GGA-PBEsol predicts that YMoO3 [Pnma] (temperature: 300) has a PBEsol-BTE ratio of four-phonon to total scattering for heat-transporting modes at room temperature of 16.5 % and a Λ50 (PBEsol phonon BTE, 300 K) of 8.5 nm.
GGA-PBEsol predicts that Cs2MnTe2 [Ibam] (temperature: 300) has a PBEsol-BTE ratio of four-phonon to total scattering for heat-transporting modes at room temperature of 14.1 % and a Λ50 (PBEsol phonon BTE, 300 K) of 12.6 nm.
GGA-PBEsol predicts that kesterite Ag2ZnSnTe4 (temperature: 300) has a PBEsol-BTE ratio of four-phonon to total scattering for heat-transporting modes at room temperature of 26.1 % and a Λ50 (PBEsol phonon BTE, 300 K) of 115.1 nm.
GGA-PBEsol predicts that BeHgSn2As4 [I-42m, #121] (temperature: 300) has a PBEsol-BTE ratio of four-phonon to total scattering for heat-transporting modes at room temperature of 17.7 % and a Λ50 (PBEsol phonon BTE, 300 K) of 100.9 nm.
GGA-PBEsol predicts that Hf2InN [P63/mmc, #194] (temperature: 300, grain: 20) has a PBEsol-BTE ratio of four-phonon to total scattering for heat-transporting modes at room temperature of 14.2 % and a Λ50 (PBEsol phonon BTE, 300 K) of 41.5 nm.
GGA-PBEsol predicts that Hg2CdTe3 [Cc, #9] (temperature: 300) has a PBEsol-BTE ratio of four-phonon to total scattering for heat-transporting modes at room temperature of 42.3 % and a Λ50 (PBEsol phonon BTE, 300 K) of 94.0 nm.
GGA-PBEsol predicts that YMg2Cr3S8 [R-3m] (temperature: 300) has a PBEsol-BTE ratio of four-phonon to total scattering for heat-transporting modes at room temperature of 8.6 % and a Λ50 (PBEsol phonon BTE, 300 K) of 81.7 nm.
GGA-PBEsol gives Ag2ZnGeTe4 [I-4, #82] (temperature: 300) a PBEsol-BTE ratio of four-phonon to total scattering for heat-transporting modes at room temperature of 23.6 % and a Λ50 (PBEsol phonon BTE, 300 K) of 89.8 nm.